First-principles data

Compound & Symmetry & Case & Functional & Result \\
\hline
NaCl-type indium arsenide & - & substitutional Hf on the In site (Hf_In), substitution level 1/16 & PBEsol & near-Fermi-level density of states (DOS, window half-width ≈ 0.4 eV) 0.505 states/eV per atom \\
HfTiMoCo & F-43m & substitutional Fe on the Co site (Fe_Co), substitution level 1/8 & BEEF-vdW & near-Fermi-level density of states (DOS, window half-width ≈ 0.4 eV) 0.910 states/eV per atom; spin polarisation near the Fermi level -12.08 %; largest single-site spin moment (m_max) 1.906 μ_B \\
In₄La₂PtLi & Pm & - & r2SCAN & near-Fermi-level density of states (DOS, window half-width ≈ 0.4 eV) 0.566 states/eV per atom \\
AlB2-type yttrium diboride & - & substitutional P on the B site (P_B), substitution level 1/16 & PBEsol & near-Fermi-level density of states (DOS, window half-width ≈ 0.4 eV) 0.305 states/eV per atom \\
titanium diselenide & C2/m & substitutional Ta on the Ti site (Ta_Ti), substitution level 1/12 & rev-vdW-DF2 & near-Fermi-level density of states (DOS, window half-width ≈ 0.4 eV) 0.390 states/eV per atom \\
Hf₃ZrSe₇Te & P3m1 & neutral vacant Se site (Va_Se) (site 5 of 7), 36-atom simulation cell & HSEsol & near-Fermi-level density of states (DOS, window half-width ≈ 0.4 eV) 0.255 states/eV per atom \\
Y₂CdGe₂ & P4/mbm & - & HSE06 & near-Fermi-level density of states (DOS, window half-width ≈ 0.4 eV) 0.236 states/eV per atom \\
SrNi4In2 & I4/mcm & Sn substituting for In, 1 in 8 & PBEsol & near-Fermi-level density of states (DOS, window half-width ≈ 0.4 eV) 0.898 states/eV per atom \\
PuSe & Fm-3m & - & rMS-RPBEl & near-Fermi-level density of states (DOS, window half-width ≈ 0.4 eV) 2.889 states/eV per atom; spin polarisation near the Fermi level 93.54 %; largest single-site spin moment (m_max) 5.524 μ_B \\
Ti₃TaMo₈ & Immm & substitutional Fe on the Mo site (Fe_Mo) (next to 4 Mo, 1 Ta and 3 Ti), substitution level 1/24 & HSE06 & near-Fermi-level density of states (DOS, window half-width ≈ 0.4 eV) 0.525 states/eV per atom \\
Sc₆RhTe₂ & P31m & - & mBEEF & near-Fermi-level density of states (DOS, window half-width ≈ 0.4 eV) 0.980 states/eV per atom \\
GaB5P6 & P3m1 & O substituting for P (site 2 of 6), 16.7% O & SCAN & near-Fermi-level density of states (DOS, window half-width ≈ 0.4 eV) 0.123 states/eV per atom \\
Ni7GaP2 & I4/mmm & neutral Ni vacancy (10-fold site), 50-atom cell & r2SCAN & near-Fermi-level density of states (DOS, window half-width ≈ 0.4 eV) 0.517 states/eV per atom \\
Sc₃AsTe & P2₁/m & substitutional Bi on the Sc site (Bi_Sc) (12-fold site), substitution level 1/18 & OFR2 & near-Fermi-level density of states (DOS, window half-width ≈ 0.4 eV) 0.743 states/eV per atom \\
RuPt₄ & I4/m & - & r2SCAN & near-Fermi-level density of states (DOS, window half-width ≈ 0.4 eV) 1.284 states/eV per atom \\
Mg₂B & P-3m1 & substitutional C on the B site (C_B), substitution level 1/18 & rev-vdW-DF2 & near-Fermi-level density of states (DOS, window half-width ≈ 0.4 eV) 0.272 states/eV per atom \\